InPtY in P-62m, No. 189, r2SCAN-relaxed structure | HSE06 | ballistic-limit conductance per cross-sectional area, current crossing the (0001) plane: 0.620 ×10¹⁵ S/m² | ballistic-limit conductance per cross-sectional area, current crossing the (10-10) plane: 0.371 ×10¹⁵ S/m² | ballistic-limit conductance per cross-sectional area, current crossing the (11-20) plane: 0.377 ×10¹⁵ S/m² | ballistic-limit conductance per cross-sectional area, current crossing the (10-11) plane: 0.611 ×10¹⁵ S/m²
alpha-MoSi2 | TASK (remark: not checked against measurements) | ballistic-limit conductance per cross-sectional area, current crossing the (001) plane: 0.114 ×10¹⁵ S/m² | ballistic-limit conductance per cross-sectional area, current crossing the (100) plane: 0.106 ×10¹⁵ S/m² | ballistic-limit conductance per cross-sectional area, current crossing the (110) plane: 0.111 ×10¹⁵ S/m² | ballistic-limit conductance per cross-sectional area, current crossing the (101) plane: 0.122 ×10¹⁵ S/m² | ballistic-limit conductance per cross-sectional area, current crossing the (111) plane: 0.118 ×10¹⁵ S/m² | direction-averaged specific Sharvin conductance: 0.123 ×10¹⁵ S/m²
Cu4Y3Ge4 in Immm, No. 71, crystal structure from r²SCAN, cell edges a, b, c in order of increasing length | r2SCAN | ballistic-limit conductance per cross-sectional area, current crossing the (111) plane: 0.285 ×10¹⁵ S/m²
anti-Th3P4-type La4Sb3, r2SCAN-relaxed structure | PBEsol (remark: without dispersion, so weakly bound layers or chains may lie too far apart) | ballistic-limit conductance per cross-sectional area, current crossing the (001) plane: 0.293 ×10¹⁵ S/m² | ballistic-limit conductance per cross-sectional area, current crossing the (110) plane: 0.281 ×10¹⁵ S/m² | ballistic-limit conductance per cross-sectional area, current crossing the (111) plane: 0.286 ×10¹⁵ S/m²
Pt2LaSi2 in P4/nmm, No. 129, r2SCAN-relaxed structure | r2SCAN | ballistic-limit conductance per cross-sectional area, current crossing the (001) plane: 0.296 ×10¹⁵ S/m² | ballistic-limit conductance per cross-sectional area, current crossing the (100) plane: 0.687 ×10¹⁵ S/m² | ballistic-limit conductance per cross-sectional area, current crossing the (110) plane: 0.673 ×10¹⁵ S/m² | ballistic-limit conductance per cross-sectional area, current crossing the (101) plane: 0.643 ×10¹⁵ S/m² | ballistic-limit conductance per cross-sectional area, current crossing the (111) plane: 0.649 ×10¹⁵ S/m²
AlRhLi2 in F-43m, No. 216 | LAK (remark: not checked against measurements) | ballistic-limit conductance per cross-sectional area, current crossing the (001) plane: 0.814 ×10¹⁵ S/m² | ballistic-limit conductance per cross-sectional area, current crossing the (110) plane: 0.769 ×10¹⁵ S/m² | ballistic-limit conductance per cross-sectional area, current crossing the (111) plane: 0.776 ×10¹⁵ S/m² | direction-averaged specific Sharvin conductance: 0.790 ×10¹⁵ S/m²
Be2Zr in P6/mmm, No. 191 | RPBE (remark: not checked against measurements; the lattice has imaginary phonons at 295 K in one or more functionals) | ballistic-limit conductance per cross-sectional area, current crossing the (0001) plane: 0.925 ×10¹⁵ S/m² | ballistic-limit conductance per cross-sectional area, current crossing the (10-10) plane: 0.623 ×10¹⁵ S/m² | ballistic-limit conductance per cross-sectional area, current crossing the (11-20) plane: 0.644 ×10¹⁵ S/m² | ballistic-limit conductance per cross-sectional area, current crossing the (10-11) plane: 0.818 ×10¹⁵ S/m² | direction-averaged specific Sharvin conductance: 0.753 ×10¹⁵ S/m²
Pt2YSi in Pnma, No. 62, DFT structure at the r2SCAN level, a axis longest and c shortest | HSE06 | ballistic-limit conductance per cross-sectional area, current crossing the (001) plane: 0.304 ×10¹⁵ S/m² | ballistic-limit conductance per cross-sectional area, current crossing the (100) plane: 0.229 ×10¹⁵ S/m² | ballistic-limit conductance per cross-sectional area, current crossing the (010) plane: 0.360 ×10¹⁵ S/m² | ballistic-limit conductance per cross-sectional area, current crossing the (110) plane: 0.292 ×10¹⁵ S/m² | ballistic-limit conductance per cross-sectional area, current crossing the (101) plane: 0.274 ×10¹⁵ S/m² | ballistic-limit conductance per cross-sectional area, current crossing the (011) plane: 0.301 ×10¹⁵ S/m²
Rh3Se8 in R-3, No. 148, r2SCAN-relaxed structure | r2SCAN with spin–orbit coupling | ballistic-limit conductance per cross-sectional area, current crossing the (0001) plane: 0.0839 ×10¹⁵ S/m² | ballistic-limit conductance per cross-sectional area, current crossing the (10-10) plane: 0.249 ×10¹⁵ S/m² | ballistic-limit conductance per cross-sectional area, current crossing the (11-20) plane: 0.246 ×10¹⁵ S/m² | ballistic-limit conductance per cross-sectional area, current crossing the (10-11) plane: 0.209 ×10¹⁵ S/m²
Mg3In in R-3m, r2SCAN structure | HSE06 | ballistic-limit conductance per cross-sectional area, current crossing the (0001) plane: 0.587 ×10¹⁵ S/m² | ballistic-limit conductance per cross-sectional area, current crossing the (10-10) plane: 0.572 ×10¹⁵ S/m² | ballistic-limit conductance per cross-sectional area, current crossing the (11-20) plane: 0.575 ×10¹⁵ S/m² | ballistic-limit conductance per cross-sectional area, current crossing the (10-11) plane: 0.577 ×10¹⁵ S/m²
LuRu in Pm-3m | r2SCAN (remark: not checked against measurements) | ballistic-limit conductance per cross-sectional area, current crossing the (001) plane: 0.984 ×10¹⁵ S/m² | ballistic-limit conductance per cross-sectional area, current crossing the (110) plane: 1.09 ×10¹⁵ S/m² | ballistic-limit conductance per cross-sectional area, current crossing the (111) plane: 1.11 ×10¹⁵ S/m² | direction-averaged specific Sharvin conductance: 1.07 ×10¹⁵ S/m²
HfCo2Si2 in I4/mmm, r2SCAN structure | r2SCAN | ballistic-limit conductance per cross-sectional area, current crossing the (001) plane: 0.749 ×10¹⁵ S/m² | ballistic-limit conductance per cross-sectional area, current crossing the (100) plane: 0.500 ×10¹⁵ S/m² | ballistic-limit conductance per cross-sectional area, current crossing the (110) plane: 0.479 ×10¹⁵ S/m² | ballistic-limit conductance per cross-sectional area, current crossing the (101) plane: 0.534 ×10¹⁵ S/m² | ballistic-limit conductance per cross-sectional area, current crossing the (111) plane: 0.509 ×10¹⁵ S/m²
Rh3HfB in Pm-3m, No. 221, r2SCAN-relaxed structure | HSE06 (remark: its Fermi surface is small, so slight doping could change this greatly; it has a gap, or nearly one, in some functional, so may be no metal) | ballistic-limit conductance per cross-sectional area, current crossing the (001) plane: 0.0101 ×10¹⁵ S/m² | ballistic-limit conductance per cross-sectional area, current crossing the (110) plane: 0.00990 ×10¹⁵ S/m² | ballistic-limit conductance per cross-sectional area, current crossing the (111) plane: 0.00983 ×10¹⁵ S/m²
SnNi3 in P63/mmc, No. 194 | LAK (remark: not checked against measurements) | ballistic-limit conductance per cross-sectional area, current crossing the (0001) plane: 0.821 ×10¹⁵ S/m² | ballistic-limit conductance per cross-sectional area, current crossing the (10-10) plane: 0.439 ×10¹⁵ S/m² | ballistic-limit conductance per cross-sectional area, current crossing the (11-20) plane: 0.459 ×10¹⁵ S/m² | ballistic-limit conductance per cross-sectional area, current crossing the (10-11) plane: 0.667 ×10¹⁵ S/m² | direction-averaged specific Sharvin conductance: 0.586 ×10¹⁵ S/m²
NiYSi3 in Cmmm, No. 65, crystal structure from r2SCAN, cell edges a, c, b in order of increasing length | PBEsol | ballistic-limit conductance per cross-sectional area, current crossing the (111) plane: 0.419 ×10¹⁵ S/m²
V3GeN in Cmcm, No. 63, crystal structure from r2SCAN, cell edges a, c, b in order of increasing length | LAK (remark: a lower, magnetic state may exist) | ballistic-limit conductance per cross-sectional area, current crossing the (111) plane: 0.625 ×10¹⁵ S/m²
AuY in Cmcm, No. 63, crystal structure from r2SCAN, cell edges a, c, b in order of increasing length | r2SCAN with spin–orbit coupling | ballistic-limit conductance per cross-sectional area, current crossing the (111) plane: 0.459 ×10¹⁵ S/m²
ReLu2C2 in Pnma, No. 62, r2SCAN-optimized geometry with lattice parameters b < a < c | r2SCAN with spin–orbit coupling | ballistic-limit conductance per cross-sectional area, current crossing the (111) plane: 0.302 ×10¹⁵ S/m²
CdPtCa in Pnma, No. 62, r2SCAN-optimized geometry with lattice parameters b < a < c | r2SCAN | ballistic-limit conductance per cross-sectional area, current crossing the (001) plane: 0.435 ×10¹⁵ S/m² | ballistic-limit conductance per cross-sectional area, current crossing the (100) plane: 0.386 ×10¹⁵ S/m² | ballistic-limit conductance per cross-sectional area, current crossing the (010) plane: 0.398 ×10¹⁵ S/m² | ballistic-limit conductance per cross-sectional area, current crossing the (110) plane: 0.427 ×10¹⁵ S/m² | ballistic-limit conductance per cross-sectional area, current crossing the (101) plane: 0.400 ×10¹⁵ S/m² | ballistic-limit conductance per cross-sectional area, current crossing the (011) plane: 0.429 ×10¹⁵ S/m²
C40 VSi2 in P6222, r2SCAN structure | HSE06 | ballistic-limit conductance per cross-sectional area, current crossing the (0001) plane: 0.342 ×10¹⁵ S/m² | ballistic-limit conductance per cross-sectional area, current crossing the (10-10) plane: 0.342 ×10¹⁵ S/m² | ballistic-limit conductance per cross-sectional area, current crossing the (11-20) plane: 0.352 ×10¹⁵ S/m² | ballistic-limit conductance per cross-sectional area, current crossing the (10-11) plane: 0.375 ×10¹⁵ S/m²
Pd5TlAs in P4/mmm, r2SCAN structure | LAK | ballistic-limit conductance per cross-sectional area, current crossing the (001) plane: 0.258 ×10¹⁵ S/m² | ballistic-limit conductance per cross-sectional area, current crossing the (100) plane: 0.207 ×10¹⁵ S/m² | ballistic-limit conductance per cross-sectional area, current crossing the (110) plane: 0.222 ×10¹⁵ S/m² | ballistic-limit conductance per cross-sectional area, current crossing the (101) plane: 0.222 ×10¹⁵ S/m² | ballistic-limit conductance per cross-sectional area, current crossing the (111) plane: 0.224 ×10¹⁵ S/m²
LiYGa4 in P-6m2, r2SCAN structure | LAK | ballistic-limit conductance per cross-sectional area, current crossing the (0001) plane: 0.0637 ×10¹⁵ S/m² | ballistic-limit conductance per cross-sectional area, current crossing the (10-10) plane: 0.0778 ×10¹⁵ S/m² | ballistic-limit conductance per cross-sectional area, current crossing the (11-20) plane: 0.0784 ×10¹⁵ S/m² | ballistic-limit conductance per cross-sectional area, current crossing the (10-11) plane: 0.0766 ×10¹⁵ S/m²
In2Mg5 in Ibam, No. 72, r2SCAN cell and atomic positions, with b > a > c | r2SCAN | ballistic-limit conductance per cross-sectional area, current crossing the (111) plane: 0.470 ×10¹⁵ S/m²
CuAl2-type RhZr2, r2SCAN-relaxed structure | r2SCAN with spin–orbit coupling (remark: the lattice has imaginary phonons at 295 K in one or more functionals) | ballistic-limit conductance per cross-sectional area, current crossing the (001) plane: 0.604 ×10¹⁵ S/m² | ballistic-limit conductance per cross-sectional area, current crossing the (100) plane: 0.680 ×10¹⁵ S/m² | ballistic-limit conductance per cross-sectional area, current crossing the (110) plane: 0.674 ×10¹⁵ S/m² | ballistic-limit conductance per cross-sectional area, current crossing the (101) plane: 0.660 ×10¹⁵ S/m² | ballistic-limit conductance per cross-sectional area, current crossing the (111) plane: 0.677 ×10¹⁵ S/m²
Hg in P6/mmm, No. 191, r2SCAN-relaxed structure | PBEsol (remark: the lattice has imaginary phonons at 295 K in one or more functionals) | ballistic-limit conductance per cross-sectional area, current crossing the (0001) plane: 0.231 ×10¹⁵ S/m² | ballistic-limit conductance per cross-sectional area, current crossing the (10-10) plane: 0.290 ×10¹⁵ S/m² | ballistic-limit conductance per cross-sectional area, current crossing the (11-20) plane: 0.289 ×10¹⁵ S/m² | ballistic-limit conductance per cross-sectional area, current crossing the (10-11) plane: 0.253 ×10¹⁵ S/m²
cubic perovskite BaNbO3 in Pm-3m, r2SCAN structure | r2SCAN with spin–orbit coupling | ballistic-limit conductance per cross-sectional area, current crossing the (001) plane: 0.436 ×10¹⁵ S/m² | ballistic-limit conductance per cross-sectional area, current crossing the (110) plane: 0.495 ×10¹⁵ S/m² | ballistic-limit conductance per cross-sectional area, current crossing the (111) plane: 0.511 ×10¹⁵ S/m²
Zn4Pt4La3 in Immm, No. 71, crystal structure from r²SCAN, cell edges a, b, c in order of increasing length | PBEsol | ballistic-limit conductance per cross-sectional area, current crossing the (001) plane: 0.302 ×10¹⁵ S/m² | ballistic-limit conductance per cross-sectional area, current crossing the (100) plane: 0.482 ×10¹⁵ S/m² | ballistic-limit conductance per cross-sectional area, current crossing the (010) plane: 0.403 ×10¹⁵ S/m² | ballistic-limit conductance per cross-sectional area, current crossing the (110) plane: 0.478 ×10¹⁵ S/m² | ballistic-limit conductance per cross-sectional area, current crossing the (101) plane: 0.474 ×10¹⁵ S/m² | ballistic-limit conductance per cross-sectional area, current crossing the (011) plane: 0.381 ×10¹⁵ S/m²
CsRh2As2 in I4/mmm, r2SCAN structure | HSE06 | ballistic-limit conductance per cross-sectional area, current crossing the (001) plane: 0.0968 ×10¹⁵ S/m² | ballistic-limit conductance per cross-sectional area, current crossing the (100) plane: 0.325 ×10¹⁵ S/m² | ballistic-limit conductance per cross-sectional area, current crossing the (110) plane: 0.309 ×10¹⁵ S/m² | ballistic-limit conductance per cross-sectional area, current crossing the (101) plane: 0.315 ×10¹⁵ S/m² | ballistic-limit conductance per cross-sectional area, current crossing the (111) plane: 0.305 ×10¹⁵ S/m²
Ni3Pb2S2 in R-3m, r2SCAN structure | LAK | ballistic-limit conductance per cross-sectional area, current crossing the (0001) plane: 0.197 ×10¹⁵ S/m² | ballistic-limit conductance per cross-sectional area, current crossing the (10-10) plane: 0.262 ×10¹⁵ S/m² | ballistic-limit conductance per cross-sectional area, current crossing the (11-20) plane: 0.259 ×10¹⁵ S/m² | ballistic-limit conductance per cross-sectional area, current crossing the (10-11) plane: 0.254 ×10¹⁵ S/m²
Pd5MgP in P4/mmm, No. 123, r2SCAN-relaxed structure | r2SCAN with spin–orbit coupling | ballistic-limit conductance per cross-sectional area, current crossing the (001) plane: 0.449 ×10¹⁵ S/m² | ballistic-limit conductance per cross-sectional area, current crossing the (100) plane: 0.334 ×10¹⁵ S/m² | ballistic-limit conductance per cross-sectional area, current crossing the (110) plane: 0.357 ×10¹⁵ S/m² | ballistic-limit conductance per cross-sectional area, current crossing the (101) plane: 0.402 ×10¹⁵ S/m² | ballistic-limit conductance per cross-sectional area, current crossing the (111) plane: 0.398 ×10¹⁵ S/m²
Ni2Hf3Si3 in Cmcm, No. 63, crystal structure from r²SCAN, cell edges a, b, c in order of increasing length | HSE06 | ballistic-limit conductance per cross-sectional area, current crossing the (111) plane: 0.342 ×10¹⁵ S/m²
PtNbSi in Pnma, No. 62, r2SCAN-optimized geometry with lattice parameters b < a < c | HSE06 | ballistic-limit conductance per cross-sectional area, current crossing the (111) plane: 0.365 ×10¹⁵ S/m²